DFT results

[transition-state theory on rev-vdW-DF2//r2SCAN+rVV10] Ru(0001) (clean surface), reaction Hf(NMe2)4 → C8H23HfN4* + H* (by C-H scission; Hf(NMe2)4 = tetrakis(dimethylamido)hafnium) at a full inhibitor layer of benzaldehyde (bound by benzaldehyde → C7H5O* + ½ H2; 2.5 per nm²), less one molecule per cell,, in-plane cell area 1.57 nm², pressure of the gas 10 Pa (remark: not checked against measurements; with estimated vibrations): Arrhenius activation energy of the reaction from the adsorbed state (250 °C) = 0.68 eV, log10 of the rate constant of the reaction from the adsorbed state in s⁻¹ (250 °C) = 6.5, log10 of the reverse rate constant in s⁻¹ (250 °C) = 7.8, log10 of the reaction probability per collision (250 °C) = -9.6
[r2SCAN+rVV10] β-ZrF4(-111), reaction ZrBr3* + F* → Zr vacancy + ZrFBr3(g) at a top Zr atom (originally bonded to 6 F), 1.80 nm² cell (remark: not checked against measurements; a state may be metastable): desorption energy of the etch product = 1.96 eV
[PBEsol on r2SCAN+rVV10 geometries] isolated HfO2(011) slab of 3 cation layers cleaved from the bulk polar orthorhombic Pmn21 phase, Miller indices based on a 3.4 × 5.1 × 3.8 Å unit cell, unpassivated, surfaces named according to the polarization before relaxation (remark: not checked against measurements; the film left that phase as it relaxed, and what it became depends on the search): excess energy per surface area (mean of both faces, relative to the crystal) = 1.006 J/m², energy relative to the bulk monoclinic (P21/c) phase = 569.7 meV per cation, vacuum level at the polarization's positive face minus that at its negative face = 0.00 eV
[DFT (r2SCAN)] amorphous InGaZnO4 (cooled at 270 K/ps), O atom (bonded to 1 In, 1 Ga and 1 Zn; to 1 Ga and 2 Zn without the defect; 2.88 Å from the defect) at interstitial H (charge -1; as H on metal; nearest metals Zn at 1.6 Å, In at 1.8 Å, Zn at 3.0 Å, Ga at 3.2 Å and In at 3.3 Å) (remark: such values missed their lab check; a learned potential made the glass; usually not the lowest form at this charge; includes a lasting rearrangement of the glass; the sign means little, as η is near 1): quadrupole coupling C_Q of ¹⁷O = 4.04 MHz, field-gradient asymmetry η = 0.98
[r2SCAN with HSE06 band edges + a hydrogenic model with r2SCAN's band mass] anatase titanium(IV) oxide (#141), Si_i (remark: a lower state may be missing; the host's gap is unsure): transition level above valence band (+1/0) = 3.63 eV, transition level below conduction band (+1/0) = 0.00 eV
[r2SCAN+rVV10//rev-vdW-DF2] the reaction Al(N(CH3)2)Br* → AlBr* + N(CH3)2* on Al-terminated γ-TiAl(110) (remark: the same calculation in rev-vdW-DF2 missed its lab check; the slab's lower magnetic state isn't used): activation barrier from the adsorbed reactant = 1.02 eV
[DFT (r2SCAN)] amorphous indium-gallium oxide (1:5 In:Ga), Ga atom (bonded to 4 O; 3.94 Å from the defect) at an O vacancy (charge 0; the missing O was bonded to 1 In and 2 Ga; nearest metals In at 1.5 Å, Ga at 1.8 Å, Ga at 2.5 Å, Ga at 3.4 Å and Ga at 3.7 Å) (remark: not checked against measurements; a learned potential made the glass; with the core hole its sign may differ): initial-state Ga 1s binding-energy shift (relative to its element's mean in the defect-free film) = -0.18 eV, initial-state Ga 1s binding-energy shift (relative to the same atom without the defect) = 0.06 eV
[DFT (r2SCAN)] amorphous indium-zinc oxide (1:1 In:Zn), Zn atom (bonded to 4 O; 3.13 Å from the defect) at an O vacancy holding one H (charge +1; as H on metal; the missing O was bonded to 4 In; nearest metals In at 2.1 Å, In at 2.2 Å, In at 2.8 Å, Zn at 3.2 Å and In at 3.2 Å) (remark: not checked against measurements; a learned potential made the glass; includes a lasting rearrangement of the glass; without the cell's charged background, about 0.2 eV higher per unit of positive charge; with the core hole its sign may differ): initial-state Zn 1s binding-energy shift (relative to its element's mean in the defect-free film) = 0.15 eV, initial-state Zn 1s binding-energy shift (relative to the same atom without the defect) = 0.21 eV
[DFT (r2SCAN)] (11-26)[1-100] symmetric tilt grain boundary in hcp Zr (remark: not checked against measurements): work of cleaving the perfect crystal on the boundary's planes = 3.86 J/m²
[DFT (r2SCAN)] interstitial H at the coincidence interface of B20 CoSi(001) with Ti-terminated TiN(111), one solute atom per 1.15 nm², matched at 6:15 surface cells, rotated by 0°, TiN strained by 1.5% and -2.4% (remark: not checked against measurements; an idealized interface, with no sites tried inside the TiN; the host has moments that may be an artifact; the interface was relaxed in a higher electronic state; the conductor would break within itself first): free-surface segregation energy from an interstitial site in bulk CoSi (negative if bound) (solute on the CoSi fracture surface) = -1.29 eV
[r2SCAN on HSE06 geometries] diamond cubic Si (Fd-3m), C on Si's site next to S on Si's site, charge +1, spin 1/2, about C3v symmetry, nucleus: Si with 4 Si at 2.34 to 2.41 Å, 3.75 Å from the atom with the most spin, mean of 6 alike (remark: sensitive to the k-mesh; the isotropic part lacks core polarization): isotropic ²⁹Si hyperfine coupling a = -11.1 MHz, axial ²⁹Si hyperfine coupling b (A∥ = a + 2b) = -1.57 MHz
[r2SCAN+rVV10] fluorinated MgO(111) surface (13.1 bridging F/nm²) after substitution of 4.4 O/nm² with 2 F per O, 0.92 nm² surface cell (remark: a rebuilt layer, which a real surface needn't reach): mean Bader charge before the modification (lifted surface Mg bonded to 2 F of the added atoms) = 1.76 e, mean Bader charge after the modification (lifted surface Mg bonded to 2 F of the added atoms) = 1.79 e, mean length of the intact back bonds to F before the modification (lifted surface Mg bonded to 2 F of the added atoms) = 1.964 Å, mean length of the intact back bonds to F after the modification (lifted surface Mg bonded to 2 F of the added atoms) = 2.014 Å
[DFT (PBEsol)] perovskite SrTiO3 with 4 Sr replaced by Ca in a supercell of 8 formula units, one quasi-random cell, (110) film at 0% biaxial strain, space group Pm, pseudocubic axes a ≤ b, single domain at 0 K and fixed strain (remark: the same calculation in r2SCAN+rVV10 missed its lab check; the perovskite cell's tilts and polarity may come from its cation order; for one orientation of the dopants; the cell is polar, so this may be a frozen ferroelectric's response; r2SCAN+rVV10 missed a lab check of how strain shifts anatase's soft mode; omits the quantum motion that keeps real SrTiO3 non-polar): polarization induced by 1 MV/cm (normal to the film, in the softer sense) = 12.63 μC/cm², energy density stored at 1 MV/cm (normal to the film, in the softer sense) = 5.35 J/cm³
[DFT-LDA] tetragonal (P42/nmc) ZrO2 with Ti on 6.25% of the cation sites, clamped to the polar phase's (001) plane at -1% biaxial strain, in its own lowest orientation, one quasi-random Zr30Ti2O64 cell (remark: not checked against measurements): shortest edge of the pseudocubic cell = 4.945 Å, middle edge of the pseudocubic cell = 5.040 Å, longest edge of the pseudocubic cell = 5.149 Å
[LC-ωPBE-D3(BJ)/SMD//B3LYP-D4] process HF + Si(OH)(OSiH3)(NHSiH3)2 → SiH3(NH2) + SiF(OH)(OSiH3)(NHSiH3) in the aqueous phase, non-ionized species at 1 mol·L⁻¹ in pure water, solvent not modeled explicitly (remark: checked against only a few measurements; the continuum hydrates HF too weakly): Gibbs energy of reaction at 25 °C = -61.7 kJ/mol
[rev-vdW-DF2] reaction C2H2* → 2 CH* on Si-terminated MnP-type RhSi(011) (axes b < a < c): C-C distance in the transition state (breaking bond) = 1.99 Å, magnitude of the transition state's imaginary frequency (rigid slab) = 388 cm-1, net Bader charge on the adsorbate in the transition state = -1.77 e, zero-point correction to the forward barrier = -0.10 eV
[LDA + Kubo-Greenwood on PBEsol geometries] hafnium monosilicide (#62), Si lattice sites left vacant at random, 6.2 defects per 100 lattice sites, i.e. 12% of the Si sublattice, static lattice, directionally averaged (remark: not checked against measurements; spin-orbit coupling, which is left out, would probably raise it): residual resistivity = 147 μΩ cm, residual resistivity per defect concentration = 24 μΩ cm per % of sites
[ωB97M-V//ωB97X-D3(BJ)] gaseous NbF, name: niobium monofluoride (remark: a ground state's spin is unsure): Nb 5s share of the extra electron's orbital in the relaxed anion = 88 %, share of the extra electron's orbital in the relaxed anion that lies outside the free atoms' occupied shells = 8 %, root-mean-square radius of the extra electron's orbital in the relaxed anion = 2.7 Å
[r2SCAN on HSE06 geometries] beta-gallia (#12), Cr_Ga, charge 0, spin 3/2, on the Ga site with 6 O at a mean 2.00 Å, about Cs symmetry, nucleus: Ga with 6 O at 1.94 to 2.09 Å, 3.04 Å from the atom with the most spin, mean of 2 alike: quadrupole coupling eQVzz/h of ⁶⁹Ga = 10.7 MHz, net spin on the atom (in its Voronoi cell) = 0.005 electrons
[DFT (r2SCAN)] amorphous indium-gallium oxide (1:1 In:Ga), Ga atom (bonded to 4 O; 3.72 Å from the defect) at an O vacancy (charge +2; the missing O was bonded to 2 In and 1 Ga; nearest metals In at 2.2 Å, In at 2.4 Å, Ga at 2.8 Å, Ga at 3.1 Å and Ga at 3.4 Å) (remark: not checked against measurements; a learned potential made the glass; includes a lasting rearrangement of the glass; without the cell's charged background, about 0.2 eV higher per unit of positive charge; with the core hole its sign may differ): initial-state Ga 1s binding-energy shift (relative to its element's mean in the defect-free film) = 0.09 eV, initial-state Ga 1s binding-energy shift (relative to the same atom without the defect) = 0.13 eV
[RPBE//rev-vdW-DF2] adsorbed NO on the (211) surface of rhodium, surface cell area 1.07 nm²: mean adsorption energy per adsorbate (negative if bound) (13.1 per nm²) = -1.47 eV, mean adsorption energy per adsorbate (negative if bound) (14.1 per nm²) = -1.36 eV, mean adsorption energy per adsorbate (negative if bound) (16.9 per nm²) = -0.84 eV
[PBE0-D3(BJ)//ωB97X-D3(BJ)] the gas-phase dissociative electron attachment e⁻ + PCl2(OiPr) → PCl(OiPr) + Cl⁻ (remark: not checked against measurements): thermochemical threshold energy at 0 K = 0.02 eV
[DFT (r2SCAN)] In-substituted wurtzite AlN (16.7% cation-site substitution), (0001) film, εxx = εyy = -2%, single SQS cell (Al40In8N48), lowest unconstrained switching pathway found, 48 f.u. switched (remark: not checked against measurements): switching barrier = 102.6 meV per formula unit
[harmonic transition-state theory on optB88-vdW//rev-vdW-DF2] dissociation step *CoH(PF3)2 → *CoH(PF3) + *PF3 on the (0001) facet of Co (remark: the same calculation in rev-vdW-DF2 missed its lab check on barriers; a ligand is bound by another atom than usual; an earlier saddle may be higher; the saddle is mainly another motion than the bond's breaking): log10 of the backward rate constant in s⁻¹ (300 °C, per site at unit coverages) = 7.2